Formula & Space group & Case & Method & Remark & Energy of substitution [eV] \\
\hline
orthorhombic AgAlO2 & - & Pb_Al center, site fraction 1/8 & r²SCAN & - & 7.03 \\
Hg2SeTe & I-42d & S_Te center, site fraction 1/8 & TM & doubtful: it includes the strain energy of another functional's geometry & -0.02 \\
Y2AuCuSi2 & P-6m2 & Pt_Cu center, site fraction 1/4 & PBEsol & - & -1.58 \\
Nb9Mo7 & Pm-3m & W_Nb center (next to 8 Nb), site fraction 1/18 & PBEsol & - & -0.04 \\
Ge3Sn2SiN8 & Pm & Sb_Sn center (site 1 of 2), site fraction 1/4 & PBEsol & - & 1.89 \\
BiTeO3I & P21/c & Pb_Bi center, site fraction 1/4 & r2SCAN+rVV10 & doubtful: it includes the strain energy of another functional's geometry & 1.01 \\
TiPt4S3Se7 & P3m1 & I_S center (site 1 of 3), site fraction 1/9 & rVV10 & - & 0.64 \\
Hf4TiC2N3 & Immm & P substituting for C, 1 in 6 & SOGGA & doubtful: it includes the strain energy of another functional's geometry & 1.67 \\
4H-ZnS & P63mc & Br_S center (site 1 of 2), site fraction 1/16 & HSE06 & - & 2.50 \\
Heusler HfNi2Al & - & Zr_Hf center, site fraction 1/8 & r2SCAN+SOC & doubtful: it includes the strain energy of another functional's geometry & 0.11 \\
β-HgS & F-43m & Au substituting for Hg, 1 in 27 & MS-PBEl & doubtful: it includes the strain energy of another functional's geometry & 1.26 \\
Ba6SSe5 & C2/m & Cl_Se center (site 2 of 3), site fraction 1/20 & PET-OMat-S (machine-learned potential) & - & -0.63 \\